First-principles data

Within DFT-PBE, TaMo2SnSe3S5 (space group P3m1) (remark: doubtful: it includes the strain energy of another functional's geometry) is found to have an alloy formation enthalpy from the P-6m2 parent compounds TaMo2SnS8 and TaMo2SnSe8 of 8.467 meV atom⁻¹. Within DFT-PBE, TaMo2SnSe6S2 (space group #187) (remark: doubtful: it includes the strain energy of another functional's geometry) is found to have an alloy formation enthalpy from the P-6m2 parent compounds TaMo2SnS8 and TaMo2SnSe8 of 6.775 meV atom⁻¹.